{"compound": "wurtzite AlN with Si on 2.08% of the cation sites and C on 2.08% of the anion sites", "system": "stress-free, one quasi-random Al47SiCN47 cell, single domain", "method": "r2SCAN+rVV10", "remark": "not checked against measurements", "elastic stiffness constant C11 [GPa]": 409, "elastic stiffness constant C12 [GPa]": 140, "elastic stiffness constant C13 [GPa]": 107, "elastic stiffness constant C33 [GPa]": 385, "elastic stiffness constant C44 [GPa]": 123}
{"compound": "polar orthorhombic (Pca21) HfO2 with Nd on 6.25% of the cation sites and compensating vacancies on 1.56% of the O sites", "system": "(111) film at +2% biaxial strain, one quasi-random Hf30Nd2O63 cell, single domain, axis 1 the long one and 3 along the polarization as counted from fluorite", "method": "r2SCAN+rVV10", "remark": "not checked against measurements", "elastic stiffness constant C11 [GPa]": 287, "elastic stiffness constant C22 [GPa]": 362, "elastic stiffness constant C33 [GPa]": 363, "elastic stiffness constant C23 [GPa]": 108, "elastic stiffness constant C13 [GPa]": 75, "elastic stiffness constant C12 [GPa]": 100}
{"compound": "w-AlN:In with In at 33.3% of cation sites", "system": "(0001) thin film under +3% biaxial strain, one quasirandom Al32In16N48 supercell, monodomain state", "method": "r2SCAN+rVV10", "remark": "not checked against measurements", "elastic stiffness constant C11 [GPa]": 285, "elastic stiffness constant C12 [GPa]": 94, "elastic stiffness constant C13 [GPa]": 99, "elastic stiffness constant C33 [GPa]": 264, "elastic stiffness constant C44 [GPa]": 96}
{"compound": "yttrium-substituted ZrO2 in the polar oIII phase (Pca2_1, 12.5 cat.% dopant aggregated on neighboring cation sites, compensated by V_O on 3.12% of the O sublattice)", "system": "0 GPa, relaxed Zr28Y4O62 supercell, single domain, 1-axis on the long axis, 3-axis on the polarization vector as defined from cubic fluorite", "method": "r2SCAN+rVV10", "remark": "not checked against measurements; the polar phase is strongly distorted", "elastic stiffness constant C11 [GPa]": 336, "elastic stiffness constant C22 [GPa]": 394, "elastic stiffness constant C33 [GPa]": 393, "elastic stiffness constant C23 [GPa]": 138, "elastic stiffness constant C13 [GPa]": 112, "elastic stiffness constant C12 [GPa]": 137}
{"compound": "wurtzite AlN with Sc on 25% of the cation sites", "system": "(0001) film at +1% biaxial strain, one quasi-random Al36Sc12N48 cell, single domain", "method": "r2SCAN+rVV10", "remark": "not checked against measurements", "elastic stiffness constant C11 [GPa]": 322, "elastic stiffness constant C12 [GPa]": 141, "elastic stiffness constant C13 [GPa]": 128, "elastic stiffness constant C33 [GPa]": 224, "elastic stiffness constant C44 [GPa]": 113}
{"compound": "polar orthorhombic (Pca21) HfO2 with La on 12.5% of the cation sites and compensating vacancies on 3.12% of the O sites", "system": "stress-free, one quasi-random Hf28La4O62 cell, single domain, axis 1 the long one and 3 along the polarization as counted from fluorite", "method": "DFT-HSE06", "remark": "not checked against measurements; the polar phase is strongly distorted", "elastic stiffness constant C11 [GPa]": 278, "elastic stiffness constant C22 [GPa]": 359, "elastic stiffness constant C33 [GPa]": 354, "elastic stiffness constant C23 [GPa]": 128, "elastic stiffness constant C13 [GPa]": 108, "elastic stiffness constant C12 [GPa]": 104}
{"compound": "polar orthorhombic (space group No. 29) HfO2 co-substituted with Y (6.25% of cation sites) and Ti (3.12% of cation sites) plus compensating O-site vacancies (1.56% of O sites)", "system": "cell and ions relaxed to zero stress, single Hf29Y2TiO63 SQS cell, single-domain state, 1 along the long axis, 3 along P measured from the fluorite phase", "method": "DFT-r2SCAN", "remark": "not checked against measurements", "elastic stiffness constant C11 [GPa]": 358, "elastic stiffness constant C22 [GPa]": 394, "elastic stiffness constant C33 [GPa]": 399, "elastic stiffness constant C23 [GPa]": 130, "elastic stiffness constant C13 [GPa]": 108, "elastic stiffness constant C12 [GPa]": 139}
{"compound": "hexagonal wurtzite ZnO containing magnesium on 50% of cation sites, arranged as whole columns along [0001]", "system": "σ = 0, Zn24Mg24O48 supercell, monodomain", "method": "DFT-r2SCAN", "remark": "not checked against measurements", "elastic stiffness constant C11 [GPa]": 206, "elastic stiffness constant C12 [GPa]": 115, "elastic stiffness constant C13 [GPa]": 102, "elastic stiffness constant C33 [GPa]": 185, "elastic stiffness constant C44 [GPa]": 47}
{"compound": "w-GaN:In with In at 8.33% of cation sites", "system": "(0001) thin film under +3% biaxial strain, one quasirandom Ga44In4N48 supercell, monodomain state", "method": "DFT-r2SCAN", "remark": "not checked against measurements", "elastic stiffness constant C11 [GPa]": 293, "elastic stiffness constant C12 [GPa]": 86, "elastic stiffness constant C13 [GPa]": 84, "elastic stiffness constant C33 [GPa]": 319, "elastic stiffness constant C44 [GPa]": 96}
{"compound": "wurtzite ZnS", "system": "stress-free, single domain", "method": "DFT-r2SCAN", "remark": "not checked against measurements", "elastic stiffness constant C11 [GPa]": 127, "elastic stiffness constant C12 [GPa]": 59, "elastic stiffness constant C13 [GPa]": 45, "elastic stiffness constant C33 [GPa]": 152, "elastic stiffness constant C44 [GPa]": 30}
{"compound": "polar o-HfO2 with 3.12% of the cations replaced by Ca and 1.56% of the O sites left vacant as compensation", "system": "one Hf31CaO63 quasi-random supercell as a single-domain (111) film, equibiaxial strain of -3%, Voigt axes set with 1 on the long axis and 3 on the polarization vector counted from the fluorite structure", "method": "DFT-r2SCAN", "remark": "not checked against measurements", "elastic stiffness constant C11 [GPa]": 439, "elastic stiffness constant C22 [GPa]": 421, "elastic stiffness constant C33 [GPa]": 407, "elastic stiffness constant C23 [GPa]": 143, "elastic stiffness constant C13 [GPa]": 145, "elastic stiffness constant C12 [GPa]": 183}
{"compound": "w-AlN:B with B at 4.17% of cation sites", "system": "(0001) thin film under +1% biaxial strain, one quasirandom Al46B2N48 supercell, monodomain state", "method": "DFT (LDA)", "remark": "not checked against measurements", "elastic stiffness constant C11 [GPa]": 385, "elastic stiffness constant C12 [GPa]": 131, "elastic stiffness constant C13 [GPa]": 114, "elastic stiffness constant C33 [GPa]": 349, "elastic stiffness constant C44 [GPa]": 122}